Task: estimate the r2SCAN+rVV10 result for CsSb2S4 (space group P-1) (at 300 K).
Answer: lattice thermal conductivity κL of an individual 100 nm crystallite along the a axis 0.59 W/mK, grain-interior phonon thermal conductivity parallel to b at 100 nm grain size 1.1 W/mK and c-axis lattice thermal conductivity of a single 100 nm grain 0.68 W/mK

Task: estimate the r2SCAN+U result for orthorhombic Ti4Sr4O11 (space group Amm2, orthorhombic) (remark: has imaginary modes).
Answer: most imaginary phonon frequency -316 1/cm